{"formula": "P-1 HfZrO4(110) [baddeleyite (110)] on P-1 CaGe2O5(10-1)", "xc": "r2SCAN+rVV10 with HSE06 band edges", "VBM of HfZrO4 relative to CaGe2O5 [eV]": -0.55, "CBM of HfZrO4 relative to CaGe2O5 [eV]": 0.15}
{"formula": "F-43m InP(110) on F-43m ZnTe(110)", "xc": "r2SCAN+rVV10", "VBM of InP relative to ZnTe [eV]": -0.44}
{"formula": "P-4m2 InGaSb2(100) [zincblende (110)] on I-42d CuInTe2(110)", "xc": "r2SCAN+rVV10", "remark": "not checked against measurements", "VBM of InGaSb2 relative to CuInTe2 [eV]": 0.17, "CBM of InGaSb2 relative to CuInTe2 [eV]": -0.26}
{"formula": "tetragonal CdSnP2(110) with a tetragonal AgInS2(110) overlayer", "xc": "r2SCAN+rVV10", "remark": "not checked against measurements", "VBM of AgInS2 relative to CdSnP2 [eV]": -0.28, "CBM of AgInS2 relative to CdSnP2 [eV]": -0.32}
{"formula": "hexagonal MoTe2(0001) with a rhombohedral MgAl2Se4(0001) overlayer", "xc": "r2SCAN+rVV10 with HSE06 band edges", "VBM of MgAl2Se4 relative to MoTe2 [eV]": -0.45, "CBM of MgAl2Se4 relative to MoTe2 [eV]": 0.30}
{"formula": "trigonal SiO2(01-11) with an orthorhombic P2O5(100) overlayer", "xc": "r2SCAN+rVV10 with HSE06 band edges", "VBM of P2O5 relative to SiO2 [eV]": -0.89, "CBM of P2O5 relative to SiO2 [eV]": -1.14}
{"formula": "orthorhombic Ca2Al2O5(010) with a tetragonal HfO2(100) overlayer", "xc": "r2SCAN+rVV10 with HSE06 band edges", "VBM of HfO2 relative to Ca2Al2O5 [eV]": -0.21, "CBM of HfO2 relative to Ca2Al2O5 [eV]": 0.81}
{"formula": "orthorhombic SiSe2(010) with a tetragonal Cu2CdGeTe4(001) overlayer", "xc": "r2SCAN+rVV10 with HSE06 band edges", "VBM of Cu2CdGeTe4 relative to SiSe2 [eV]": 2.10, "CBM of Cu2CdGeTe4 relative to SiSe2 [eV]": -0.03}
{"formula": "I-42d MgGeAs2(100) on I-42d MgGeP2(001), fit 4", "xc": "r2SCAN+rVV10 with dielectric-dependent hybrid r2SCAN band edges", "remark": "not checked against measurements", "VBM of MgGeAs2 relative to MgGeP2 [eV]": 0.31, "CBM of MgGeAs2 relative to MgGeP2 [eV]": -0.27}
{"formula": "tetragonal AgInS2(103) with a tetragonal CuGaTe2(103) overlayer", "xc": "r2SCAN+rVV10 with HSE06 band edges", "remark": "not checked against measurements", "VBM of CuGaTe2 relative to AgInS2 [eV]": 1.03, "CBM of CuGaTe2 relative to AgInS2 [eV]": 0.78}
{"formula": "SnSe(100) [Pnma] with a tetragonal ZnSnSb2(110) overlayer", "xc": "r2SCAN+rVV10 with HSE06 band edges", "VBM of ZnSnSb2 relative to SnSe [eV]": 0.76, "CBM of ZnSnSb2 relative to SnSe [eV]": 0.14}
{"formula": "tetragonal ZnSnAs2(100) with a cubic Ge(100) overlayer, lattice match 3", "xc": "r2SCAN+rVV10 with HSE06 band edges", "remark": "this method missed its lab check", "VBM of Ge relative to ZnSnAs2 [eV]": 0.19, "CBM of Ge relative to ZnSnAs2 [eV]": 0.22}
{"formula": "P63/mmc BN(0001) on P-421m BaS3(100)", "xc": "r2SCAN+rVV10 with HSE06 band edges", "VBM of BN relative to BaS3 [eV]": -0.84, "CBM of BN relative to BaS3 [eV]": 2.22}
{"formula": "tetragonal AgGaSe2(110) with a tetragonal CdGeAs2(110) overlayer", "xc": "r2SCAN+rVV10", "remark": "not checked against measurements", "VBM of CdGeAs2 relative to AgGaSe2 [eV]": 0.47, "CBM of CdGeAs2 relative to AgGaSe2 [eV]": -0.23}
{"formula": "tetragonal ThOS(001) with a tetragonal Si3Ge(110) [diamond structure (100)] overlayer", "xc": "r2SCAN+rVV10 with HSE06 band edges", "VBM of Si3Ge relative to ThOS [eV]": 1.78, "CBM of Si3Ge relative to ThOS [eV]": 0.76}
{"formula": "tetragonal InGaAs2(112) [zincblende (110)] with a tetragonal AlGaAs2(112) [zincblende (110)] overlayer, lattice match 2", "xc": "r2SCAN+rVV10", "remark": "not checked against measurements", "VBM of AlGaAs2 relative to InGaAs2 [eV]": -0.39, "CBM of AlGaAs2 relative to InGaAs2 [eV]": 0.75}